Simulation summary

formula & symmetry & system & method & remark & electronic DOS in a window of about ±0.4 eV centered on the Fermi energy [states/eV per atom] \\
\hline
rubidium copper trifluoride & #127 & neutral Rb self-interstitial, 30-atom cell & HSE06 & - & 0.204 \\
1T-niobium disulfide & - & substitutional Si impurity at the S site, 2.78% Si & GFN1-xTB (tight binding) & doubtful: the cells may differ in a second way, such as a distortion that only some of them made, so their differences needn't come from the stated change & 0.902 \\
Y$_{2}$Cu$_{3}$GaGe$_{4}$ & #115 & neutral Ge vacancy (site 2 of 3), 30-atom cell & BEEF-vdW & - & 0.275 \\
Sn$_{2}$SbSe$_{4}$ & #43 & - & HSE06 & - & 0.274 \\